{"compound": "silver selenide (Ag5Se)", "space_group": "P-62m, No. 189", "system": "P substituting for Se (PSe), 1-in-6 replacement", "method": "DFT (r2SCAN)", "average DOS within approximately ±0.4 eV of the Fermi level [states/eV per atom]": 0.198}
{"compound": "intermetallic Zr5AlSn3", "space_group": "P63/mcm, No. 193", "system": "neutral Zr vacancy (VZr) (7-fold site), supercell size: 36 atoms", "method": "hybrid DFT (HSE06)", "average DOS within approximately ±0.4 eV of the Fermi level [states/eV per atom]": 0.550}
{"compound": "CrFe2Pd8", "space_group": "C2/m", "system": "(100) surface, 13.2 Å film", "method": "DFT-PBEsol", "remark": "not the ground state", "surface energy γ [J/m2]": 2.12}
{"compound": "intermetallic MgTiAu4", "space_group": "P4/mmm, No. 123", "system": "(110) slab, 9.6-Å-thick slab", "method": "DFT-PBEsol", "average DOS within approximately ±0.2 eV of the Fermi level [states/eV per atom]": 0.786}
{"compound": "lead tin oxide (PbSnO3)", "space_group": "C2/c, No. 15", "system": "neutral O vacancy (VO) (site 2 of 3), relative to the pure elements, supercell of 40 atoms", "method": "MACE-MPA-0 (machine-learned potential)", "E_f [eV]": 3.22}
{"compound": "intermetallic Fe3Co3Pt2", "space_group": "Fmmm, No. 69", "method": "DFT-PBEsol", "longitudinal wave velocity of the polycrystalline aggregate [km s⁻¹]": 5.208, "speed of sound (shear waves, polycrystal) [km s⁻¹]": 2.848, "Debye characteristic temperature from elastic data [K]": 412.4}
{"compound": "Sb5Se5S2", "space_group": "C2/m", "method": "DFT-PBEsol", "volume per atom [Å3/atom]": 25.8}
{"compound": "molybdenum platinum silicide (MoPt2Si3)", "space_group": "Pmc21, No. 26", "system": "neutral Pt-on-Si antisite defect (PtSi) (next to 2 Mo, 4 Pt and 2 Si), relative to the pure elements, supercell of 24 atoms", "method": "TM", "remark": "doubtful: it includes the strain energy of another functional's geometry", "E_f [eV]": 2.31}
{"compound": "rubidium platinum telluride (Rb2PtTe2)", "space_group": "Immm, No. 71", "system": "(100) slab, 8.0-Å-thick slab", "method": "r2SCAN+SOC", "surface energy γ [J/m2]": 0.70}
{"compound": "zirconium zinc carbide (Zr2ZnC)", "space_group": "Cmcm, No. 63", "method": "PET-OMAD-S (machine-learned potential)", "E_form [eV per atom]": -0.66}
{"compound": "intermetallic PdNi5", "space_group": "P-6m2, No. 187", "system": "(11-20) slab, 7.6-Å-thick slab", "method": "DFT (r2SCAN)", "electron work function [eV]": 4.35}
{"compound": "yttrium boride (YB6)", "space_group": "Pm-3m, No. 221", "system": "P substituting for B (PB), 1-in-48 replacement", "method": "DFT (r2SCAN)", "remark": "doubtful", "ΔE_sub [eV]": 3.52}